Computed values

* gaseous SiMe2Br, name: bromodimethylsilicon: PBE0-D3(BJ)//ωB97X-D3(BJ) (remark: not checked against measurements) first vertical ionization energy 7.82 eV, adiabatic ionization energy (AIE) 6.73 eV, E(neutral) − E(anion) with both at the neutral equilibrium geometry 0.76 eV, EA_adiab 1.50 eV, anion vertical detachment energy 2.18 eV
* lanthanum interstitial in amorphous Al₂SiO₅, charge +1, mean over cells' lowest sites: r2SCAN meta-GGA (remark: a learned potential made the glass) net Bader charge of La 2.25 e, total spin moment M_tot 0 Bohr magnetons